Simulation summary

compound	symmetry	theory	average distance from Cd to its 6 nearest neighbors [Å]
Cd2Nb2S7	C2/m	HSE	2.913
CaMg2CdO4	Cmmm	HSE	2.273
CdBiS2Br	C2/m	r²SCAN	2.742